With r2SCAN, we obtain for Cu2PdGeO5 (space group P2/m) (remark: the magnetic order is undecided) a largest atomic magnetic moment of 0.57 μB, a saturation magnetisation μ_0M_s of 0.01 T, an abs(P(E_F)) of 75 % and a FM stabilisation energy against the most favourable competing order of -1 meV per magnetic atom.